Simulation summary

r2SCAN predicts that MgSnGe2Sb4 [Cm, monoclinic] (ε_[010] = -3%, uniaxial) has a maximum first-shell bond length around magnesium of 3.431 angstrom and a mean ε_trans of 0.444 %.
r2SCAN predicts that Mn6GaSn [P-6m2, hexagonal] (remark: doubtful: it includes the strain energy of another functional's geometry) has a formation energy from the elements of 0.2 eV/atom.
r2SCAN predicts that NaKMnF4 [I4mm, tetragonal] has an orientationally averaged effective hole mass (harmonic average) of 1.232 m₀ and a max. atomic spin moment m_s of 4.607 Bohr magnetons.
PBE gives tetragonal CsPb2Cl5 (at 3 GPa) a calculated direct gap E_g,dir of 3.913 eV.